Simulation summary

Within DFT (r2SCAN), neutral V$_{\mathrm{In}}$ in InRbP (C2/m, #12) (36-atom cell, from the pure elements) is found to have an E$_{form}$ of 2.82 eV. A neutral Al vacancy (4-fold site) in Hf2TiRh2NiAl3 (Amm2) (27-atom cell, from the pure elements) was studied in DFT (PBEsol), where its E$_{form}$ equals 2.98 eV. Within SevenNet-l3i5+D3(BJ) (machine-learned potential), a neutral Au-on-Rh antisite in AuRhO2 (P63/mmc) (32-atom cell, from the pure elements) is found to have an E$_{form}$ of 2.46 eV. Neutral V$_{\mathrm{S}}$ (6-fold site) in NiScLaS$_{3}$ (P2$_{1}$/m, #11) (24-atom cell, from the pure elements) was studied in DFT (r2SCAN), where its E$_{form}$ equals 4.30 eV. Within DFT (r2SCAN), neutral V$_{\mathrm{Al}}$ (14-fold site) in Al$_{8}$Ni$_{4}$Ca (C2/m, #12) (26-atom cell, from the pure elements) is found to have an E$_{form}$ of 1.95 eV. A neutral Ge-on-Sn antisite (site 1 of 2) in Sn2Ge6Se7Te (Pm) (32-atom cell, from the pure elements) was studied in r²SCAN+rVV10, where its E$_{form}$ equals 0.49 eV. Within optB88-vdW, neutral V$_{\mathrm{Te}}$ (site 2 of 8) in Zn$_{6}$HgCdTe$_{8}$ (Cm, #8) (32-atom cell, from the pure elements) (remark: doubtful: it includes the strain energy of another functional's geometry) is found to have an E$_{form}$ of 2.58 eV. Within BEEF-vdW, a neutral As vacancy (site 1 of 3) in In4PAs3 (Pmn21) (32-atom cell, from the pure elements) (remark: doubtful: it includes the strain energy of another functional's geometry) is found to have an E$_{form}$ of 1.63 eV. A neutral Sb-on-In antisite (site 3 of 3) in In3AlPSb3 (Pmm2) (32-atom cell, from the pure elements) was studied in DFT (r2SCAN), where its E$_{form}$ equals 1.90 eV. Neutral V$_{\mathrm{O}}$ (site 1 of 2) in PbCr$_{2}$Tl$_{2}$O$_{8}$ (R-3m, #166) (26-atom cell, from the pure elements) was studied in DFT (r2SCAN) (remark: doubtful), where its E$_{form}$ equals 3.83 eV. Within SevenNet-0 (machine-learned potential), a neutral Zn-on-As antisite (7-fold site) in SrCaZn2As3 (P-1) (28-atom cell, from the pure elements) is found to have an E$_{form}$ of 1.36 eV. Within DFT (PBEsol), neutral V$_{\mathrm{B}}$ in YB (Cmcm, #63) (36-atom cell, B-rich) (remark: doubtful) is found to have an E$_{form}$ of 2.45 eV. A neutral Si interstitial in La2Ru5Si4 (Fmmm) (33-atom cell, from the pure elements) was studied in PET-OMat-S (machine-learned potential), where its E$_{form}$ equals 1.51 eV. Within DFT (r2SCAN), neutral V$_{\mathrm{O}}$ (4-fold site) in FeBaS$_{2}$O$_{8}$ (P-3, #147) (36-atom cell, from the pure elements) is found to have an E$_{form}$ of 2.89 eV. Within hybrid DFT (HSE06), neutral Pt$_{\mathrm{Si}}$ (4-fold site) in NiPt$_{4}$Sr$_{2}$Si$_{3}$ (P-4m2, #115) (30-atom cell, from the pure elements) (remark: doubtful: it includes the strain energy of another functional's geometry) is found to have an E$_{form}$ of 0.36 eV. Neutral V$_{\mathrm{Ba}}$ in Ba$_{2}$GeTe$_{2}$F$_{2}$ (P-4m2, #115) (28-atom cell, from the pure elements) was studied in rev-vdW-DF2 (remark: doubtful: it includes the strain energy of another functional's geometry), where its E$_{form}$ equals 5.07 eV.